Calculated properties

1. Nb3W3Mo [No. 8], chromium replacing tungsten (site 1 of 3), 1/12 substitution: r²SCAN N(E) within ~0.4 eV of EF 0.607 states/eV per atom
2. HfZr4TiN6 [Pm]: v2-sregTM N(E) within ~0.4 eV of EF 0.351 states/eV per atom
3. Sr2MnO3F [No. 129], potassium replacing strontium (next to 5 F and 4 O), x_K = 25%: MS-B86bl (remark: not the ground state) N(E) within ~0.4 eV of EF 0.119 states/eV per atom, spin polarization near the Fermi level 96.73 %, total spin magnetic moment of the cell 7 μ_B, largest local spin magnetic moment μ_spin 3.368 μ_B
4. Ge3Si3C4 [Imm2], Ga substituting for Ge (site 1 of 3), 1 in 15: r²SCAN+rVV10+SOC N(E) within ~0.4 eV of EF 0.110 states/eV per atom
5. BaFe2Al9 [No. 191]: optB86b-vdW+SOC N(E) within ~0.4 eV of EF 0.594 states/eV per atom
6. WRhCo2 [No. 38], neutral tungsten antisite on the rhodium site, 32-site supercell: r²SCAN N(E) within ~0.4 eV of EF 0.627 states/eV per atom, spin polarization near the Fermi level -6.28 %, total spin magnetic moment of the cell 13.32 μ_B, largest local spin magnetic moment μ_spin 1.323 μ_B
7. cubic titanium trialuminide: SCAN N(E) within ~0.4 eV of EF 0.530 states/eV per atom
8. titanium monosilicide [No. 65]: HSE N(E) within ~0.4 eV of EF 0.408 states/eV per atom
9. ordered Hf0.25Zr0.25Ti1.5Mn [No. 139]: HISS N(E) within ~0.4 eV of EF 0.555 states/eV per atom, enthalpy of mixing ΔH_mix from the P4/mmm end members ZrTi3Mn2 and HfTi3Mn2 0.019 meV per atom
10. Zr4NbN5 [No. 166]: mBEEF N(E) within ~0.4 eV of EF 0.335 states/eV per atom
11. Y3Au2Al3 [No. 189], platinum replacing gold, x_Pt = 16.7%: r²SCAN-L N(E) within ~0.4 eV of EF 0.611 states/eV per atom
12. La3Te4 [I-43d], Cl substituting for Te, 1 in 16: HSE N(E) within ~0.4 eV of EF 0.550 states/eV per atom
13. VMoN2 [P-6m2], Ta substituting for V, 1 in 9: r²SCAN+SOC N(E) within ~0.4 eV of EF 0.450 states/eV per atom
14. V4MnAl [No. 123], titanium replacing vanadium (next to 4 Al, 1 Mn and 9 V), 1/16 substitution: HSE03 N(E) within ~0.4 eV of EF 0.788 states/eV per atom
15. CaAu2Al [No. 194], nickel replacing gold, x_Ni = 6.25%: r²SCAN+rVV10 N(E) within ~0.4 eV of EF 0.386 states/eV per atom
16. copper, vanadium substitutional, x_V = 12.5%: r²SCAN+rVV10 N(E) within ~0.4 eV of EF 0.476 states/eV per atom, spin polarization near the Fermi level 22.35 %, total spin magnetic moment of the cell 3.03 μ_B, largest local spin magnetic moment μ_spin 2.257 μ_B
17. hexagonal gallium telluride: HLE17 N(E) within ~0.4 eV of EF 0.013 states/eV per atom
18. dinickel boride [No. 140], scandium replacing nickel, 1/16 substitution: optB88-vdW N(E) within ~0.4 eV of EF 0.556 states/eV per atom
19. NbAuAl [No. 107], neutral gold vacancy, 27-site supercell: GGA-PBEsol N(E) within ~0.4 eV of EF 0.486 states/eV per atom
20. Mn6Fe3Co2Ni [No. 8]: HSE N(E) within ~0.4 eV of EF 0.812 states/eV per atom
21. Zr2Pt2GaAl [P-6m2]: TM N(E) within ~0.4 eV of EF 0.673 states/eV per atom
22. La4GePTe2 [No. 10]: HISS N(E) within ~0.4 eV of EF 0.264 states/eV per atom
23. H-phase Ti2AlC, oxygen replacing carbon, 1/8 substitution: HSE03 N(E) within ~0.4 eV of EF 0.321 states/eV per atom
24. In6Al5GeP10Sb2 [Cm], close pair: HSE N(E) within ~0.4 eV of EF 0.097 states/eV per atom
25. Cu2Ni5 [C2/m]: LDA N(E) within ~0.4 eV of EF 1.492 states/eV per atom, spin polarization near the Fermi level -41.97 %, largest local spin magnetic moment μ_spin 0.464 μ_B
26. Sc5Ag4Al [No. 123], neutral scandium antisite on the silver site (14-fold site), 40-site supercell: BEEF-vdW N(E) within ~0.4 eV of EF 1.089 states/eV per atom
27. V4CuNi3 [No. 42]: N12 N(E) within ~0.4 eV of EF 1.189 states/eV per atom
28. Ti3SiC [No. 62]: r²SCAN+D3(BJ)-ATM N(E) within ~0.4 eV of EF 0.568 states/eV per atom
29. mitrofanovite Pt3Te4, cobalt replacing platinum (next to 3 Pt and 3 Te), 1/12 substitution: r²SCAN N(E) within ~0.4 eV of EF 0.358 states/eV per atom
30. YMn6Ga2Sn4 [No. 191], lead replacing tin (8-fold site), 1/12 substitution: r²SCAN N(E) within ~0.4 eV of EF 0.612 states/eV per atom, spin polarization near the Fermi level -33.36 %, total spin magnetic moment of the cell 44.81 μ_B, largest local spin magnetic moment μ_spin 2.855 μ_B
31. Ca5Ge3H [Fmmm], Si substituting for Ge (9-fold site), 1 in 12: LDA N(E) within ~0.4 eV of EF 0.482 states/eV per atom
32. Hf2VS4Se2 [P-3m1]: r²SCAN+D3(BJ) N(E) within ~0.4 eV of EF 0.227 states/eV per atom, spin polarization near the Fermi level 78.83 %, largest local spin magnetic moment μ_spin 1.375 μ_B